When YCo2Al9 in P6/mmm, no. 191 is calculated with r2SCAN, the Y-site Vzz is -3.50 ×10²¹ V/m², the ηQ(Y) is 0.00, the Co-site Vzz is -2.19 ×10²¹ V/m², the ηQ(Co) is 0.00, the magnitude of the Co quadrupole coupling constant is 22.2 MHz and the highest NQR transition frequency for Co is 4.77 MHz.
We ran r2SCAN on Ta4Rh5Sb5 in I-4, no. 82 and found that its Ta-site Vzz is 2.78 ×10²¹ V/m², its ηQ(Ta) is 0.64, its magnitude of the Ta quadrupole coupling constant is 213 MHz and its highest NQR transition frequency for Ta is 43.7 MHz.
When Ga2ZrI6 in R-3, no. 148 is calculated with r2SCAN+rVV10, the Ga-site Vzz is 0.35 ×10²¹ V/m², the ηQ(Ga) is 0.00, the magnitude of the Ga quadrupole coupling constant is 1.43 MHz, the highest NQR transition frequency for Ga is 0.717 MHz, the Zr-site Vzz is 0.36 ×10²¹ V/m² and the ηQ(Zr) is 0.00.
When CdGa2I6 in R3 is calculated with r2SCAN+rVV10, the Cd-site Vzz is -2.20 ×10²¹ V/m² and the ηQ(Cd) is 0.00.
We ran r2SCAN+rVV10 on SrCa2ZnSe4 in Cmcm, no. 63 and found that its Sr-site Vzz is -2.56 ×10²¹ V/m², its ηQ(Sr) is 0.08, its magnitude of the Sr quadrupole coupling constant is 18.9 MHz, its highest NQR transition frequency for Sr is 3.15 MHz, its Ca-site Vzz is 1.54 ×10²¹ V/m² and its ηQ(Ca) is 0.04.
When La2MgPd3Ge4 in P-4m2, no. 115 is calculated with r2SCAN, the La-site Vzz is 6.38 ×10²¹ V/m², the ηQ(La) is 0.06, the magnitude of the La quadrupole coupling constant is 31.8 MHz, the highest NQR transition frequency for La is 6.81 MHz, the Mg-site Vzz is -0.49 ×10²¹ V/m² and the ηQ(Mg) is 0.00.
We ran r2SCAN on Rh2HfIn in P4/mmm and found that its In-site Vzz is -4.44 ×10²¹ V/m², its ηQ(In) is 0.00, its magnitude of the In quadrupole coupling constant is 82.9 MHz and its highest NQR transition frequency for In is 13.8 MHz.
We ran r2SCAN+U on CuZnP2O7 in P-1, no. 2 and found that its Cu-site Vzz is -17.8 ×10²¹ V/m², its ηQ(Cu) is 0.35, its magnitude of the Cu quadrupole coupling constant is 94.5 MHz, its highest NQR transition frequency for Cu is 48.2 MHz, its Zn-site Vzz is 4.68 ×10²¹ V/m² and its ηQ(Zn) is 0.50.
When PtCd4 in Im-3m, no. 229 is calculated with r2SCAN, the Pt-site Vzz is 0.00 ×10²¹ V/m², the Cd-site Vzz is -26.9 ×10²¹ V/m² and the ηQ(Cd) is 0.00.
We ran r2SCAN on ThCr4Al8 in I4/mmm, no. 139 and found that its Th-site Vzz is 24.0 ×10²¹ V/m², its ηQ(Th) is 0.00, its magnitude of the Th quadrupole coupling constant is 1801 MHz, its highest NQR transition frequency for Th is 540 MHz, its Cr-site Vzz is -2.70 ×10²¹ V/m² and its ηQ(Cr) is 0.63.
We ran r2SCAN on WCoP2 in P63/mmc, no. 194 and found that its W-site Vzz is -15.0 ×10²¹ V/m², its ηQ(W) is 0.00, its Co-site Vzz is 0.02 ×10²¹ V/m², its P-site Vzz is 1.19 ×10²¹ V/m² and its ηQ(P) is 0.00.
When CuSnGeTe3 in P21/m, no. 11 is calculated with r2SCAN+rVV10, the Cu-site Vzz is -2.71 ×10²¹ V/m², the ηQ(Cu) is 0.85, the magnitude of the Cu quadrupole coupling constant is 14.4 MHz, the highest NQR transition frequency for Cu is 8.02 MHz, the Sn-site Vzz is -4.05 ×10²¹ V/m² and the ηQ(Sn) is 0.33.
When LaNiNb2N4 in Cmcm, no. 63 is calculated with r2SCAN, the La-site Vzz is 10.4 ×10²¹ V/m², the ηQ(La) is 0.95, the magnitude of the La quadrupole coupling constant is 51.7 MHz, the highest NQR transition frequency for La is 10.0 MHz, the Ni-site Vzz is 5.59 ×10²¹ V/m² and the ηQ(Ni) is 0.69.
When Ti3Co2Sn3 in P-62m is calculated with r2SCAN, the Ti-site Vzz is 4.00 ×10²¹ V/m², the ηQ(Ti) is 0.20, the magnitude of the Ti quadrupole coupling constant is 23.9 MHz, the highest NQR transition frequency for Ti is 5.10 MHz, the Co-site Vzz is 1.88 ×10²¹ V/m² and the ηQ(Co) is 0.00.
We ran r2SCAN+rVV10 on Ni(O2)2(SO4)2 in P-1, no. 2 and found that its Ni-site Vzz is -3.89 ×10²¹ V/m², its ηQ(Ni) is 0.84, its magnitude of the Ni quadrupole coupling constant is 15.2 MHz, its highest NQR transition frequency for Ni is 8.45 MHz, its S-site Vzz is -4.70 ×10²¹ V/m² and its ηQ(S) is 0.13.
When C14H10ClNO6 in P-1 is calculated with r2SCAN+rVV10, the N-site Vzz is -7.37 ×10²¹ V/m², the ηQ(N) is 0.31, the magnitude of the N quadrupole coupling constant is 3.64 MHz, the highest NQR transition frequency for N is 3.01 MHz, the Cl-site Vzz is 35.1 ×10²¹ V/m² and the ηQ(Cl) is 0.09.